MnFeCl4 (P2_12_12) | r2SCAN meta-GGA | E_form -1.34 eV/atom
RbNaCu2O4 (Cmmm) | r2SCAN+rVV10 | calculated energy band gap 0.97 eV
Rb2PtI2Br4 (I4/mmm), gap: HSE06, wavelength: 589, thickness: 500 | an independent-particle absorption spectrum (r2SCAN+rVV10, shifted to HSE06's gap) | calculated energy of the absorption threshold above the fundamental gap 0.74 eV | difference in optical absorption threshold between polarizations 0.01 eV | absorption coefficient at 589 nm 0.52 per μm | theoretical maximum solar cell efficiency for a film 500 nm thick 12.0 %
TlAgF6 (P-1), element: F, site: F1 | the Bethe-Salpeter equation for an X-ray absorption spectrum (on r2SCAN's bands) | BSE absorption cross-section at the first F K-edge peak 1.640 Mb
CrNbF6 (R-3) | HSE06 hybrid DFT | calculated minimum vertical gap between the valence and conduction bands 1.55 eV
YB3C3 (Pmma) | DFT (PBE) | E_form -0.21 eV/atom
TiMnCo2As2 (Pmn2_1) | r2SCAN meta-GGA | E_form -0.51 eV/atom
BeB2C2 (I-42d) | DFT (PBE) | E_form 0.03 eV/atom
Be5B2F16 (P-4) | a learned potential, on a structure that the potential relaxed and DFT didn't | mean atomic volume of the structure optimised with a machine-learned potential and not with DFT 19.09 Å3/atom | MLIP formation energy (MLIP-relaxed structure, no DFT relaxation) -3.348 eV/atom | machine-learned force field energy above the hull of competing phases (MLFF-optimised geometry, not optimised by DFT) 31 meV atom⁻¹
AsN3S20Cl4 (P1) | r2SCAN+D4 | E_form -0.01 eV/atom
NaVWO6 (Cm) | HSE06 hybrid DFT | calculated energy band gap 4.49 eV
tantalum hemihydride (P23) | r2SCAN meta-GGA | cell volume per atom 13.0 Å3/atom
KTiO2 (R-3m) | r2SCAN+U | cell volume per atom 12.9 Å3/atom
KBa2ScS4 (Cmmm) | r2SCAN+rVV10 | cell volume per atom 28.2 Å3/atom
ErOs2Si2 (I4/mmm) | DFT (PBE) | bulk modulus B0 174 GPa
Sr2Mn2ZnP2O2 (I4/mmm) | r2SCAN meta-GGA | crystal density 4.87 g/cc | energy relative to competing phases 51 meV atom⁻¹ | energy of cohesion 4.28 eV/atom
copper thiochromite (C2/m) | DFT (PBE) | crystal density 4.37 g/cc | energy relative to competing phases 84 meV atom⁻¹ | energy of cohesion 3.99 eV/atom | DOS at the Fermi level 0.61 per eV per atom
Li3RhO3 (R-3m) | a learned potential, on a structure that the potential relaxed and DFT didn't | mean atomic volume of the structure optimised with a machine-learned potential and not with DFT 8.93 Å3/atom | MLIP formation energy (MLIP-relaxed structure, no DFT relaxation) -1.615 eV/atom | machine-learned force field energy above the hull of competing phases (MLFF-optimised geometry, not optimised by DFT) 114 meV atom⁻¹
MgMnSn (P4/nmm) | r2SCAN+rVV10 | crystal density 5.30 g/cc | energy relative to competing phases -3 meV atom⁻¹ | energy of cohesion 3.09 eV/atom | DOS at the Fermi level 0.35 per eV per atom
Ac2NiMnO6 (Fm-3m) | r2SCAN+U fit to orders | magnon band width W_mag (fit to spin configurations) 257 meV | paramagnetic Curie temperature θp by total-energy mapping of magnetic orders 488 K | spin-wave stiffness D from energy mapping 184 meV Å²
Sc3Zr5Co4Si8 (Pmm2) | r2SCAN meta-GGA (remark: the magnetic order is undecided) | largest atom-resolved magnetic moment 0.61 Bohr magnetons | magnetic polarization J 0.07 T | absolute value of the spin polarization at EF 14 % | energy gain of the FM state over the most stable alternative spin configuration 2 meV per magnetic atom
ferric fluoride (P4_332) | r2SCAN+U | calculated energy band gap 3.60 eV
rubidium calcium trichloride (Cmcm) | r2SCAN meta-GGA | net magnetization 0.00 μB/atom
Mn5Fe2S8 (Amm2) | r2SCAN meta-GGA | crystal density 3.34 g/cc | energy relative to competing phases 24 meV atom⁻¹ | energy of cohesion 4.18 eV/atom